Computed values

crystal & system & theory & remark & energy of the B interstitial relative to the lowest-energy B configuration there [eV] \\
\hline
B diffusion along the Rh(111)/O-terminated α-quartz SiO2(0001) coincidence interface & domain-matched at 13:4 surface unit cells, 13.9° twist, SiO2 carrying strains of -1.5% and -1.5% & r2SCAN & this method missed its lab check; an idealized interface; metastable, as the host can rebuild around the defect; some host atoms leave their sites in the lowest form & 0.58 \\